When the gas-phase reaction In(OMe)3 + H2O → In(OH)(OMe)2 + MeOH is calculated with CCSD(T)//PBE0-D3(BJ) (remark: not checked against measurements), the 298 K reaction enthalpy is -3.4 kJ mol⁻¹.
We ran r²SCAN+rVV10 on one CH4 molecule in vitreous SiO2 (guest stationary in the most stable position of one cell, its centre 3.01 Å from the nearest atom of the empty glass, nearest guest–host pair H–O at 2.68 Å) (remark: a learned potential made the glass) and found that its guest harm. vib. freq. (highest, glass fixed) is 3160 1/cm, its 2nd largest harmonic wavenumber of the guest species with the host immobilized is 3150 1/cm, its harmonic vibrational frequency of the guest's 3rd highest mode with the glass atoms frozen is 3130 1/cm, its 4th highest harmonic vibrational wavenumber of the guest in the rigid glass is 3020 1/cm, its 5th highest harmonic vibrational wavenumber of the guest in the rigid glass is 1540 1/cm and its 6th highest harmonic vibrational wavenumber of the guest in the rigid glass is 1540 1/cm.